First-principles data

PBEsol on r2SCAN geometries run on NbAl3 (niobium trialuminide) in #139, Zn dissolved, Δμi ≤ 0 and vacancy E_f ≥ 0 as the only bounds on the rich limits, no limits from other compounds (remark: the same calculation in r2SCAN missed its lab check) finished: Nb-rich equilibrium activation enthalpy of diffusion via V_Al, with its most stable site as the zero of energy = 2.88 eV, Al-rich equilibrium activation enthalpy of diffusion via V_Al, with its most stable site as the zero of energy = 3.44 eV
RPBE on r2SCAN geometries run on PtAl2 in Fm-3m, dissolved Os, rich limits set by the pure elements or spontaneous vacancies, ignoring other compounds (remark: the same calculation in r2SCAN missed its lab check) finished: Pt-rich equilibrium activation enthalpy of diffusion via V_Al, with its most stable site as the zero of energy = 2.27 eV, Al-rich equilibrium activation enthalpy of diffusion via V_Al, with its most stable site as the zero of energy = 6.74 eV